Simulation summary

- Al2B3HO8(100) in No. 62, top layer H (out of O3H), then O, 2 Al, 2 O, 3 O (out of O3H) and 2 O, from the bulk band edges: hybrid DFT (HSE06) conduction band minimum below the vacuum level 0.9 eV
- C12H12BIN8Pb(1-11) in No. 2, top layer H (out of BC3NH3), then C (out of C2N2H), H (out of NH), CH, H (out of PbCH2), half a plane of N, PbCH (out of PbCH2), C, C, N (out of NH), CN2H (out of C2N2H), NH, C2H, BC3NH2 (out of BC3NH3) and CN2H2I, from the bulk band edges: r²SCAN+rVV10 conduction band minimum below the vacuum level 1.1 eV
- Ti2FeNiSb2 in R3m, (10-11) surface, ending in Ni over Sb, from the bulk band edges: DFT (r2SCAN) conduction band minimum below the vacuum level 3.3 eV
- SiN2 in Pa-3, (100) surface, ending in N over Si, from the bulk band edges: hybrid DFT (HSE06) conduction band minimum below the vacuum level 0.6 eV
- Cs4TlSbCl12 in I41/amd, (112) surface, ending in Cs2Cl6 over TlSb, from the bulk band edges: hybrid DFT (HSE06) conduction band minimum below the vacuum level 5.1 eV
- ordered BeTe0.6Se0.4(100) in No. 119, top layer Be5Te3Se2, then Be5Te3Se2, from the bulk band edges: DFT (r2SCAN) conduction band minimum below the vacuum level 3.1 eV
- lanthanum nickel indium sulfide La3NiInS7 in No. 173, (10-10) surface, top layer half a plane of Ni, then S, from the bulk band edges: hybrid DFT (HSE06) conduction band minimum below the vacuum level 3.3 eV
- beta-CuI(11-20) in No. 186, top layer CuI, then CuI, from the bulk band edges: r²SCAN+rVV10 conduction band minimum below the vacuum level 3.0 eV; vs measured: CuI (F-43m): electron affinity = 3 eV